{"compound": "gaseous C2F5COF", "system": "name: pentafluoropropionyl fluoride", "method": "binary-encounter-Bethe (BEB) theory on G0W0 levels//ωB97X-D3(BJ)", "remark": "not checked against measurements", "total ionization cross section at an incident electron energy of 15 eV [Å²]": 0.0921, "total ionization cross section at an incident electron energy of 20 eV [Å²]": 1.21, "total ionization cross section at an incident electron energy of 30 eV [Å²]": 4.79, "total ionization cross section at an incident electron energy of 50 eV [Å²]": 9.18, "total ionization cross section at an incident electron energy of 70 eV [Å²]": 11.2, "total ionization cross section at an incident electron energy of 100 eV [Å²]": 12.2}
{"compound": "gaseous PbCl4", "system": "name: lead tetrachloride", "method": "binary-encounter-Bethe (BEB) theory on G0W0 levels//ωB97X-D3(BJ)", "remark": "not checked against measurements; too low, as an outer core shell is left out", "total ionization cross section at an incident electron energy of 15 eV [Å²]": 2.04, "total ionization cross section at an incident electron energy of 20 eV [Å²]": 6.35, "total ionization cross section at an incident electron energy of 30 eV [Å²]": 11.9, "total ionization cross section at an incident electron energy of 50 eV [Å²]": 16.1, "total ionization cross section at an incident electron energy of 70 eV [Å²]": 16.7, "total ionization cross section at an incident electron energy of 100 eV [Å²]": 15.9}
{"compound": "gaseous CN", "system": "name: cyano radical", "method": "binary-encounter-Bethe (BEB) theory on Hartree-Fock orbitals with an ωB97M-V threshold", "remark": "not checked against measurements", "total ionization cross section at an incident electron energy of 15 eV [Å²]": 0.0876}
{"compound": "gaseous GeF4(NCMe)", "system": "name: (acetonitrile)tetrafluorogermanium", "method": "binary-encounter-Bethe (BEB) theory on G0W0 levels//ωB97X-D3(BJ)", "remark": "not checked against measurements", "total ionization cross section at an incident electron energy of 15 eV [Å²]": 0.143, "total ionization cross section at an incident electron energy of 20 eV [Å²]": 2.21, "total ionization cross section at an incident electron energy of 30 eV [Å²]": 6.46, "total ionization cross section at an incident electron energy of 50 eV [Å²]": 10.9, "total ionization cross section at an incident electron energy of 70 eV [Å²]": 12.6, "total ionization cross section at an incident electron energy of 100 eV [Å²]": 13.1}
{"compound": "gaseous GeF3Cl", "system": "name: chlorotrifluorogermane", "method": "binary-encounter-Bethe (BEB) theory on G0W0 levels//ωB97X-D3(BJ)", "remark": "not checked against measurements", "total ionization cross section at an incident electron energy of 15 eV [Å²]": 0.187, "total ionization cross section at an incident electron energy of 20 eV [Å²]": 1.60, "total ionization cross section at an incident electron energy of 30 eV [Å²]": 4.45, "total ionization cross section at an incident electron energy of 50 eV [Å²]": 7.35, "total ionization cross section at an incident electron energy of 70 eV [Å²]": 8.40, "total ionization cross section at an incident electron energy of 100 eV [Å²]": 8.71}
{"compound": "gaseous BHFCl", "system": "name: chlorofluoroborane", "method": "binary-encounter-Bethe (BEB) theory on G0W0 levels//ωB97X-D3(BJ)", "remark": "not checked against measurements", "total ionization cross section at an incident electron energy of 15 eV [Å²]": 0.426, "total ionization cross section at an incident electron energy of 20 eV [Å²]": 1.63, "total ionization cross section at an incident electron energy of 30 eV [Å²]": 3.72, "total ionization cross section at an incident electron energy of 50 eV [Å²]": 5.62, "total ionization cross section at an incident electron energy of 70 eV [Å²]": 6.15, "total ionization cross section at an incident electron energy of 100 eV [Å²]": 6.15}
{"compound": "gaseous SiH2F2", "system": "name: difluorosilane", "method": "binary-encounter-Bethe (BEB) theory on G0W0 levels//ωB97X-D3(BJ)", "remark": "not checked against measurements", "total ionization cross section at an incident electron energy of 15 eV [Å²]": 0.121, "total ionization cross section at an incident electron energy of 20 eV [Å²]": 0.955, "total ionization cross section at an incident electron energy of 30 eV [Å²]": 2.79, "total ionization cross section at an incident electron energy of 50 eV [Å²]": 4.58, "total ionization cross section at an incident electron energy of 70 eV [Å²]": 5.24, "total ionization cross section at an incident electron energy of 100 eV [Å²]": 5.44}
{"compound": "gaseous CF3CH2CF3", "system": "name: 1,1,1,3,3,3-hexafluoropropane", "method": "binary-encounter-Bethe (BEB) theory on G0W0 levels//ωB97X-D3(BJ)", "remark": "not checked against measurements", "total ionization cross section at an incident electron energy of 15 eV [Å²]": 0.0243, "total ionization cross section at an incident electron energy of 20 eV [Å²]": 1.23, "total ionization cross section at an incident electron energy of 30 eV [Å²]": 4.81, "total ionization cross section at an incident electron energy of 50 eV [Å²]": 9.07, "total ionization cross section at an incident electron energy of 70 eV [Å²]": 11.0, "total ionization cross section at an incident electron energy of 100 eV [Å²]": 11.9}